Simulation summary

Task: estimate the r2SCAN+rVV10 shifted to the HSE06 gap result for K2PbI4 (space group #65).
Answer: direct absorption edge (α = 1 μm⁻¹) 3.89 eV, calculated absorption onset relative to the band gap 0.21 eV, direct absorption edge (α = 10 μm⁻¹) 4.29 eV, coefficient of direct absorption for 589 nm light 0.00 per μm and ideal solar cell efficiency for a 0.5 μm thick absorber with direct absorption only 0.1 %

Q: What does r2SCAN+U shifted to the HSE06 gap give for FePO4 (iron phosphate) (space group #186)?
A: The direct absorption edge (α = 1 μm⁻¹) is 4.25 eV, the calculated absorption onset relative to the band gap is 0.00 eV, the direct absorption edge (α = 10 μm⁻¹) is 4.33 eV, the coefficient of direct absorption for 589 nm light is 0.00 per μm and the ideal solar cell efficiency for a 0.5 μm thick absorber with direct absorption only is 0.0 %.

Task: estimate the r2SCAN shifted to the HSE06 gap result for VO(AsO4) (vanadyl arsenate) (space group #14).
Answer: direct absorption edge (α = 1 μm⁻¹) 4.02 eV, calculated absorption onset relative to the band gap 0.04 eV, direct absorption edge (α = 10 μm⁻¹) 4.10 eV, coefficient of direct absorption for 589 nm light 0.00 per μm and ideal solar cell efficiency for a 0.5 μm thick absorber with direct absorption only 0.0 %

Task: estimate the r2SCAN+rVV10 shifted to the HSE06 gap result for CsKLiBr3 (space group #63).
Answer: direct absorption edge (α = 1 μm⁻¹) 5.73 eV, calculated absorption onset relative to the band gap 0.09 eV, direct absorption edge (α = 10 μm⁻¹) 6.55 eV, coefficient of direct absorption for 589 nm light 0.00 per μm and ideal solar cell efficiency for a 0.5 μm thick absorber with direct absorption only 0.0 %

Q: What does r2SCAN shifted to the HSE06 gap give for Ba2MgGe2O7 (space group #113)?
A: The direct absorption edge (α = 1 μm⁻¹) is 5.71 eV, the calculated absorption onset relative to the band gap is 0.19 eV, the direct absorption edge (α = 10 μm⁻¹) is 6.39 eV, the coefficient of direct absorption for 589 nm light is 0.00 per μm and the ideal solar cell efficiency for a 0.5 μm thick absorber with direct absorption only is 0.0 %.

Q: What does r2SCAN+rVV10 shifted to the HSE06 gap give for C17H13Cl2NO4 (space group #2)?
A: The direct absorption edge (α = 1 μm⁻¹) is 3.46 eV, the calculated absorption onset relative to the band gap is 0.05 eV, the direct absorption edge (α = 10 μm⁻¹) is 3.49 eV, the coefficient of direct absorption for 589 nm light is 0.00 per μm and the ideal solar cell efficiency for a 0.5 μm thick absorber with direct absorption only is 0.9 %.

Task: estimate the r2SCAN+rVV10 shifted to the HSE06 gap result for VOF3 (space group P21/c).
Answer: direct absorption edge (α = 1 μm⁻¹) 5.44 eV, calculated absorption onset relative to the band gap 0.04 eV, direct absorption edge (α = 10 μm⁻¹) 5.73 eV, coefficient of direct absorption for 589 nm light 0.00 per μm and ideal solar cell efficiency for a 0.5 μm thick absorber with direct absorption only 0.0 %

Q: What does r2SCAN+rVV10 shifted to the HSE06 gap give for Rb3K2InI6 (space group #12)?
A: The direct absorption edge (α = 1 μm⁻¹) is 3.74 eV, the calculated absorption onset relative to the band gap is 0.02 eV, the direct absorption edge (α = 10 μm⁻¹) is 4.23 eV, the coefficient of direct absorption for 589 nm light is 0.00 per μm and the ideal solar cell efficiency for a 0.5 μm thick absorber with direct absorption only is 0.4 %.